DFT results

We ran r²SCAN on Lu₃NbO₇ in Pnma, #62 (remark: without LO-TO splitting) and found that its top optical phonon is 916 cm-1.
We ran SevenNet-l3i5 (machine-learned potential) on Er₂NO in R3̄m, #166 (remark: not the ground state; without LO-TO splitting) and found that its top optical phonon is 401 cm-1.
We ran SevenNet-0 (machine-learned potential) on NdCuO₃ in Pm3̄m, #221 (remark: without LO-TO splitting) and found that its top optical phonon is 587 cm-1.
When In₄AlN₃Sb₂ in Cm, #8 is calculated with PET-OMAD-S (machine-learned potential) (remark: without LO-TO splitting), the top optical phonon is 665 cm-1.